Calculated properties

| Compound | Functional | Remark | Result |
|---|---|---|---|
| aluminum lanthanum boron silicon oxynitride glass (Al0.48La0.23B0.16Si0.13O0.935N0.42) | r²SCAN+rVV10 | a learned potential made the glass | harmonic specific heat at 500 K 0.682 J/(g K); harmonic specific heat at 600 K 0.719 J/(g K) |
| Fe0.66B0.29C0.05 glass | r2SCAN | a learned potential made the glass | harmonic specific heat at 500 K 0.565 J/(g K); harmonic specific heat at 600 K 0.579 J/(g K) |
| amorphous Co56B31W13 | r2SCAN | a learned potential made the glass | harmonic specific heat at 100 K 0.165 J/(g K); harmonic specific heat at 150 K 0.237 J/(g K); harmonic specific heat at 200 K 0.284 J/(g K); harmonic specific heat at 250 K 0.317 J/(g K); harmonic specific heat at 300 K 0.339 J/(g K); harmonic specific heat at 400 K 0.367 J/(g K) |
| Sn0.64Ga0.27Zn0.09O1.78 glass | r²SCAN+rVV10 | a learned potential made the glass | harmonic specific heat at 100 K 0.167 J/(g K); harmonic specific heat at 150 K 0.251 J/(g K); harmonic specific heat at 200 K 0.317 J/(g K); harmonic specific heat at 250 K 0.367 J/(g K); harmonic specific heat at 300 K 0.404 J/(g K); harmonic specific heat at 400 K 0.451 J/(g K) |
| amorphous Hf83Lu12Al5 oxynitride with 50% N | r²SCAN+rVV10 | a learned potential made the glass | harmonic specific heat at 100 K 0.111 J/(g K); harmonic specific heat at 150 K 0.158 J/(g K); harmonic specific heat at 200 K 0.196 J/(g K); harmonic specific heat at 250 K 0.225 J/(g K); harmonic specific heat at 300 K 0.247 J/(g K); harmonic specific heat at 400 K 0.275 J/(g K) |
| amorphous W51Y20P17Al12 | r2SCAN | a learned potential made the glass; the alloy has partly unmixed | harmonic specific heat at 100 K 0.129 J/(g K); harmonic specific heat at 150 K 0.161 J/(g K); harmonic specific heat at 200 K 0.178 J/(g K); harmonic specific heat at 250 K 0.187 J/(g K); harmonic specific heat at 300 K 0.193 J/(g K); harmonic specific heat at 400 K 0.199 J/(g K) |
| PbO-SiO2 glass (molar ratio 49.3:50.7) | r²SCAN+rVV10 | a learned potential made the glass | harmonic specific heat at 100 K 0.160 J/(g K); harmonic specific heat at 150 K 0.213 J/(g K); harmonic specific heat at 200 K 0.255 J/(g K); harmonic specific heat at 250 K 0.288 J/(g K); harmonic specific heat at 300 K 0.314 J/(g K); harmonic specific heat at 400 K 0.353 J/(g K) |
| Si7N3 glass (2.320 g/cc) | r²SCAN+rVV10 | a learned potential made the glass | harmonic specific heat at 500 K 0.896 J/(g K); harmonic specific heat at 600 K 0.935 J/(g K) |